Calculated properties

Compound, Case, Theory, WBI(Ge–H_leaving), Central Ge atomic charge (IAO) [e], Intrinsic atomic orbital (IAO) charge of the departing hydrogen [e]
transition state in the aqueous cleavage of the Ge-H bond of GeH(GeH3)2-H (a cluster model of germanium) by HF2⁻ with NH4⁺, "3 further explicit waters, etchant at 1 mol/L, its parts already together, direct path with no adduct; at this point: 2 Ge-F bonds form, Ge-H breaks and H transfer", ωB97M-V/SMD//B3LYP-D4, 0.34, 0.42, -0.23
second transition state in the aqueous cleavage of the Ge-H bond of Ge(OH)3-H by water, "3 further explicit waters, in pure water, associative path; at this point: Ge-H breaks and H transfer", ωB97M-V/SMD//B3LYP-D4, 0.31, 1.67, -0.20